PdGeO₄ (space group Cmmm, #65) was studied in HSE06, where its computed Eg equals 0.83 eV.
ZnCo₂Se₄ (space group C2/m, #12) was studied in r²SCAN+rVV10, where its computed Eg equals 0.00 eV.